r²SCAN molecular dynamics predicts that the recoil ejection of HfS from the surface of reconstructed, initially unterminated m-HfO2(001) with S substituting for O (2.8 per nm²) (kick along the outward normal to the group HfS as a whole with ligands that it shared with its neighbours, which has 4 Hf-O, 1 Hf-S and 1 S-Hf bonds to the surface and whose Hf lies 1.16 Å below the highest atom, 1.06 nm² cell at 0 K, one trajectory after a recoil of 18.43 eV) has a gain in potential energy (at 14.19 fs) of 2.10 eV, a gain in potential energy (at 26.15 fs) of 4.24 eV, a gain in potential energy (at 41.77 fs) of 6.54 eV, a gain in potential energy (at 59.04 fs) of 8.93 eV, a gain in potential energy (at 77.04 fs) of 10.08 eV and a gain in potential energy (at 101.03 fs) of 11.02 eV.